Computed values

Calculations on substitutional Cu on the C site in 4H-silicon carbide (4H polytype, quasi-cubic (k) C site, neutral, 3 unpaired electrons, averaged over directions) with r2SCAN + T-matrix and Boltzmann transport (remark: this method missed its lab check; leaves out scattering by the defect's spin or reorientation; rough, as it's largely extrapolated to long waves) yield a lattice thermal conductivity at 300 K (1e21 defects/cm³) of 66.7 W/(m K). With HSE06 (partly with r2SCAN force constants) + T-matrix and Boltzmann transport, we obtain for an As interstitial in cubic C (carbon) (Fd-3m) (charge +2, 1 unpaired electron, no free-carrier scattering, 1e20 defects/cm³) (remark: the same calculation in r2SCAN missed its lab check on dopants that give free carriers; leaves out scattering by the defect's spin or reorientation; from a small supercell, whose images affect the defect strongly) a lattice thermal conductivity at 300 K (with only the defect's force-constant change, as if it had no mass) of 627 W/(m K).